First-principles data

Within collision-limit rate theory on PBE0-D3(BJ)//ωB97X-D3(BJ), the exchange reaction Al(CH3)2Cl(g) + Zn(C2H5)2(g) → Al(C2H5)(CH3)Cl(g) + Zn(C2H5)(CH3)(g) (remark: not checked against measurements; no saddle was found, and the real rate may be far lower) is found to have a log10 of an upper bound on the rate constant in cm³ molecule⁻¹ s⁻¹ (100 °C, high-pressure limit) of -9.6, a log10 of an upper bound on the rate constant in cm³ molecule⁻¹ s⁻¹ (200 °C, high-pressure limit) of -9.6, a log10 of an upper bound on the rate constant in cm³ molecule⁻¹ s⁻¹ (300 °C, high-pressure limit) of -9.6 and a log10 of an upper bound on the rate constant in cm³ molecule⁻¹ s⁻¹ (400 °C, high-pressure limit) of -9.5.
Within collision-limit rate theory on PBE0-D3(BJ)//ωB97X-D3(BJ), the gas-phase protolysis CuCl + HCOOH → Cu(HCOO) + HCl (remark: the same calculation in ωB97M-V missed its lab check on rates; no saddle was found, and the real rate may be far lower; the pair may be trapped as a complex) is found to have a log10 of an upper bound on the rate constant in cm³ molecule⁻¹ s⁻¹ (100 °C, high-pressure limit) of -16.6, a log10 of an upper bound on the rate constant in cm³ molecule⁻¹ s⁻¹ (200 °C, high-pressure limit) of -15.2, a log10 of an upper bound on the rate constant in cm³ molecule⁻¹ s⁻¹ (300 °C, high-pressure limit) of -14.2 and a log10 of an upper bound on the rate constant in cm³ molecule⁻¹ s⁻¹ (400 °C, high-pressure limit) of -13.5.
Within collision-limit rate theory on CCSD(T)//ωB97X-D3(BJ), the exchange reaction ScCl3(g) + Si2H6(g) → ScHCl2(g) + SiH3SiH2Cl(g) (remark: not checked against measurements; no saddle was found, and the real rate may be far lower) is found to have a log10 of an upper bound on the rate constant in cm³ molecule⁻¹ s⁻¹ (100 °C, high-pressure limit) of -27.8, a log10 of an upper bound on the rate constant in cm³ molecule⁻¹ s⁻¹ (200 °C, high-pressure limit) of -23.5, a log10 of an upper bound on the rate constant in cm³ molecule⁻¹ s⁻¹ (300 °C, high-pressure limit) of -20.8 and a log10 of an upper bound on the rate constant in cm³ molecule⁻¹ s⁻¹ (400 °C, high-pressure limit) of -18.8.
Within collision theory for hard spheres 5 Å across, the insertion reaction Nb(CH3)3Cl2 + SiH2 → Nb(SiH2CH3)(CH3)2Cl2 in the gas phase (remark: not checked against measurements; no saddle was found, and the real rate may be far lower; may be far slower at low pressure; a second search found a slower path, over a saddle) is found to have a log10 of an upper bound on the rate constant in cm³ molecule⁻¹ s⁻¹ (100 °C, high-pressure limit) of -9.4, a log10 of an upper bound on the rate constant in cm³ molecule⁻¹ s⁻¹ (200 °C, high-pressure limit) of -9.3, a log10 of an upper bound on the rate constant in cm³ molecule⁻¹ s⁻¹ (300 °C, high-pressure limit) of -9.3 and a log10 of an upper bound on the rate constant in cm³ molecule⁻¹ s⁻¹ (400 °C, high-pressure limit) of -9.2.